Calculated properties

| Compound | System | Method | Remark | Result | observed |
|---|---|---|---|---|---|
| amorphous In-Ga-Zn-O (In:Ga:Zn = 5:1:3) | In atom (neighbours O at 2.11, 2.14, 2.15, 2.17 and 2.18 Å; nearest metal Ga at 3.17 Å; 2.36 Å from the defect) at an O vacancy (charge +2; the missing O was bonded to 4 In; nearest metals In at 2.1 Å, In at 2.4 Å, In at 2.5 Å, In at 2.6 Å and Zn at 3.7 Å) | LAK on r²SCAN geometries | such values missed their lab check, which had only other elements; a learned potential made the glass | quadrupole coupling C_Q of ¹¹⁵In -123 MHz; field-gradient asymmetry η 0.59 | - |
| SiClCH3 on Mo(110) | - | RPBE//rev-vdW-DF2 | the same calculation in rev-vdW-DF2 missed its lab check; some starts fell apart, so it may be short-lived | formation energy (against CH4(g), SiH4(g), HCl(g) and H2(g)) -0.98 eV | - |
| (-2 2 7)/(-5 5 3) asymmetric tilt grain boundary with a 45.0° misorientation about [110] in fcc Cu | - | r2SCAN | a lower structure may exist; may depend on the cell's size | radius of the largest interstitial hole, to the nearest nucleus 2.06 Å | - |
| beta-gallia | Ga-site Si, Wyckoff letter i, multiplicity 4, bonded to 4 O, mean bond length 1.85 Å | r²SCAN with HSE06 band edges + a hydrogenic model with r²SCAN's band mass | the host's gap may be too narrow; this method missed its lab check | transition level above valence band (+1/0) 4.17 eV; transition level below conduction band (+1/0) 0.03 eV | Ga2O3 (β, C2/m): defect level below the conduction band 28.5 meV, or 0.0285 eV (single crystal, for Si, donor, donor density 1.43e17 cm-3, CZ bulk, temperature-dependent Hall effect) |